Computed values

[transition-state theory on rev-vdW-DF2//r²SCAN+rVV10] clean tungsten (110) surface, reaction [C4H9S]* + Mo(MeCp)(CO)2(NO) → MeCp* + [C4H9S]Mo(CO)2(NO) (Mo(MeCp)(CO)2(NO) = dicarbonyl(methylcyclopentadienyl)(nitrosyl)molybdenum) at a full inhibitor layer of butanethiol (bound by BuSH → C4H9S* + ½ H2; 6.1 per nm²), 1.48 nm² cell, gas at 10 Pa (remark: not checked against measurements; a structure isn't fully relaxed; an inhibitor lifts off the surface, over an unknown barrier; from a constrained structure, not a true saddle; includes a rearrangement of the surface; other bonds change too; the final products' energy is unknown; the top may be a constrained point on the way into the layer; with estimated vibrations): log10 of the net rate per site in s⁻¹, ignoring competing reactions (150 °C) = -61.6, log10 of the net rate per site in s⁻¹, ignoring competing reactions (250 °C) = -50.8, log10 of the net rate per site in s⁻¹, ignoring competing reactions (350 °C) = -43.5
[optB88-vdW//r²SCAN+rVV10] TiN(111) slab with F adatoms filling all the positions that would continue the N sublattice, reaction F* + MoO2Cl2 → MoO2FCl2* (bound by one of its O in the place of that F), 0.93 nm² cell (remark: r2SCAN+rVV10 missed its lab check on barriers; a higher saddle may lie on the way; includes a rearrangement of the surface; the saddle may be that of another motion): activation barrier (from the adsorbed state) = 0.02 eV
[optB88-vdW//r²SCAN+rVV10] clean platinum (111) surface, reaction Hf(OiPr)4 → Hf(OiPr)3* + OiPr* (Hf(OiPr)4 = tetraisopropoxohafnium), 1.67 nm² cell (remark: r2SCAN+rVV10 missed its lab check on barriers; its electronic state is in doubt; the saddle may be that of another motion): activation barrier (from the adsorbed state) = 0.76 eV, transition-state energy (relative to the separated reactants) = -1.82 eV
[transition-state theory on ωB97M-V//r²SCAN+rVV10] amino-functionalized HfO₂(001) (monoclinic phase, μ-NH₂ coverage 3.8/nm², μ-OH coverage 3.8/nm²), reaction [C6H5N]H* + HfCl4 → [C6H5N]HfCl3* + HCl at a full inhibitor layer of aniline (bound by aniline + NH2* → C6H6N* + NH3; 3.8 per nm²), less one molecule per cell,, 1.06 nm² cell, gas at 10 Pa (remark: not checked against measurements; from a constrained structure, not a true saddle; the slab has a lower form; the true top may be higher; with estimated vibrations): log10 of the rate constant of the reaction from the adsorbed state in s⁻¹ (250 °C) = -2.1
[optB88-vdW//r²SCAN+rVV10] clean copper (111) surface, HfCl4 adsorbed on a full inhibitor layer of CF3C2H4SH (bound by CF3C2H4SH → C3H4SF3* + ½ H2; 6.1 per nm²), less one molecule per cell,, 1.48 nm² cell (remark: not checked against measurements; the reference layer relaxed to a lower form): molecular adsorption energy (negative if bound) = -0.57 eV
[transition-state theory on rev-vdW-DF2//r²SCAN+rVV10] clean molybdenum (110) surface, reaction HfCp2Me2 → C12H15Hf* + H* (by C-H scission; HfCp2Me2 = bis(cyclopentadienyl)dimethylhafnium), 1.12 nm² cell, gas at 10 Pa (remark: this method missed its lab check on sticking probabilities; a lower path may exist; other bonds change too; the adsorbed molecule has a nearly broken bond; the saddle may be that of another motion; with estimated vibrations): log10 of the net rate per site in s⁻¹, ignoring competing reactions (150 °C) = 0.4, log10 of the net rate per site in s⁻¹, ignoring competing reactions (250 °C) = 2.6, log10 of the net rate per site in s⁻¹, ignoring competing reactions (350 °C) = 3.7, log10 of the net rate per site in s⁻¹, ignoring competing reactions (450 °C) = 3.3
[transition-state theory on optB88-vdW//r²SCAN+rVV10] clean ruthenium (0001) surface, bis(hexafluoroacetylacetonato)copper adsorbed on a full inhibitor layer of (dimethylamino)trimethylsilane (bound by SiMe3(NMe2) → SiC5H14N* + ½ H2; 1.9 per nm²), 1.57 nm² cell (remark: not checked against measurements; the adsorbed precursor is ionized, so this holds only at about one per cell; with estimated vibrations): Arrhenius activation energy of molecular desorption (250 °C) = 1.52 eV, log10 of the rate constant of molecular desorption in s⁻¹ (150 °C) = 0.7, log10 of the rate constant of molecular desorption in s⁻¹ (250 °C) = 4.2, log10 of the rate constant of molecular desorption in s⁻¹ (350 °C) = 6.5
[r²SCAN+rVV10] bare WC(0001), W termination, reaction Ru(tmm)(CO)3 → C7H5O3Ru* + H* (by C-H scission; Ru(tmm)(CO)3 = tricarbonyl(trimethylenemethane)ruthenium), 0.88 nm² cell (remark: not checked against measurements): reaction energy (from the separated reactants to the adsorbed products) = -6.81 eV
[optB88-vdW//r²SCAN+rVV10] bare cubic TaN(100), distorted, (2,4-dimethylpentadienyl)(ethylcyclopentadienyl)ruthenium adsorbed, 1.54 nm² cell (remark: not checked against measurements; crowded by its periodic images; its electronic state is in doubt; the adsorbed molecule has a nearly broken bond; the ideal slab's distortion is peculiar to this cell): molecular adsorption energy (negative if bound) = -3.16 eV
[transition-state theory on r²SCAN+rVV10] amorphous Al₂O₃ with 7.2 OH/nm², reaction O-H* + MoO2(acac)2 → O-MoO2(acac)* + Hacac (MoO2(acac)2 = bis(acetylacetonato)dioxomolybdenum) at a full inhibitor layer of acetylacetone (enol) (bound by Hacac + OH* → C5H7O2* + H2O; 3.6 per nm²), 1.11 nm² cell, gas at 10 Pa (remark: not checked against measurements; one patch of a glass that a learned potential made; the slab has a lower form; with estimated vibrations): log10 of the reverse rate constant in s⁻¹ (250 °C) = -5.6, log10 of the reaction probability per collision (250 °C) = -25.0
[HSE06-D3(BJ)//r²SCAN+rVV10] Si₀.₅Ge₀.₅(100) with Si–Ge dimers each carrying OH on the Si and H on the Ge, the OH alternating sides along the row, reaction O-H* + HfCl4 → O-HfCl3* + HCl, 1.22 nm² cell (remark: not checked against measurements; one random arrangement of the alloy): reaction energy (from the separated reactants to the adsorbed products) = -0.99 eV, reaction energy (from the separated reactants to the separated products) = -0.53 eV, desorption energy of the gaseous product = 0.46 eV
[transition-state theory on optB88-vdW//r²SCAN+rVV10] amorphous MoO₃ with 4.1 × 10¹⁴ OH/cm² (model of Mo native oxide), reaction Ru(tmm)(CO)3 → Ru(tmm)(CO)2* + CO (Ru(tmm)(CO)3 = tricarbonyl(trimethylenemethane)ruthenium) at a full inhibitor layer of butanethiol (bound by BuSH + OH* → C4H9S* + H2O; 4.1 per nm²), 1.46 nm² cell, gas at 10 Pa (remark: not checked against measurements; an unconfirmed saddle; one patch of a glass that a learned potential made; the separated products may be too high; with estimated vibrations): log10 of the net rate per site in s⁻¹, ignoring competing reactions (150 °C) = -20.6, log10 of the net rate per site in s⁻¹, ignoring competing reactions (250 °C) = -16.6, log10 of the net rate per site in s⁻¹, ignoring competing reactions (350 °C) = -13.8
[rev-vdW-DF2//r²SCAN+rVV10] Si-H-terminated α-cristobalite SiO₂(101) (4.9 groups/nm²), reaction Ru(PhEt)(Et-chd) → RuC16H22(H)* (in which its Ru-C bond parts, with what it took from the surface in brackets; Ru(PhEt)(Et-chd) = (1-ethyl-1,4-cyclohexadiene)(ethylbenzene)ruthenium), 1.63 nm² cell (remark: r2SCAN+rVV10 missed its lab check on barriers; a lower path may exist): activation barrier (from the adsorbed state) = 1.61 eV, transition-state energy (relative to the separated reactants) = 1.00 eV
[transition-state theory on rev-vdW-DF2//r²SCAN+rVV10] a-Si₂N₂O surface with 1.7 NH₂ nm⁻², 3.4 OH nm⁻² and 3.4 NH nm⁻², reaction N-H* + Hf(NMe2)4 → N-Hf(NMe2)3* + HNMe2 (Hf(NMe2)4 = tetrakis(dimethylamido)hafnium) at a full inhibitor layer of (dimethylamino)trimethylsilane (bound by SiMe3(NMe2) + H* → SiC3H9* + C2H7N; 2.5 per nm²), less one molecule per cell,, 1.18 nm² cell, gas at 10 Pa (remark: not checked against measurements; its edge-sharing tetrahedra may be unusually reactive; one patch of a glass that a learned potential made; the slab has a lower form; with estimated vibrations): log10 of the rate constant of the reaction from the adsorbed state in s⁻¹ (250 °C) = -9.2
[r²SCAN+rVV10] disordered RuO₂ adlayer on Ru(0001) with surface OH coverage of 3.8 per nm² (model of native RuOx on Ru), reaction hexyne → C6H10* (in which the surface's O-H bond parts; hexyne = 3-hexyne), 1.57 nm² cell (remark: one patch of a glass that a learned potential made; the saddle covers only part of the step): C-O distance at the transition state (a bond that the reaction forms, shorter of two) = 2.04 Å, C-O distance at the transition state (a bond that the reaction forms, longer of two) = 2.36 Å, O-H distance at the transition state (a bond that the reaction breaks) = 0.97 Å, lower bound on the transition state's imaginary frequency = 242 cm-1, zero-point correction to the transition-state energy (relative to the separated reactants) = 0.03 eV
[transition-state theory on optB88-vdW//r²SCAN+rVV10] clean cobalt (0001) surface, reaction C4H9S* → C4H9* + S* at a full inhibitor layer of butanethiol (bound by BuSH → C4H9S* + ½ H2; 6.1 per nm²), 1.47 nm² cell (remark: r2SCAN+rVV10 missed its lab check on layers' densities and losses; other bonds change too; the products may lie far above their lowest places; with estimated vibrations): log10 of the reverse rate constant in s⁻¹ (250 °C) = 12.3